Calculated properties

trigonal SrCoRuO₆ in P312, no. 149 by HSE06 hybrid DFT -> sizes of the largest moments within atomic spheres (Ru) 0.60 μB
NaLiMnCl6 in P312 by HSE06 hybrid DFT -> sizes of the largest moments within atomic spheres (Mn) 3.19 μB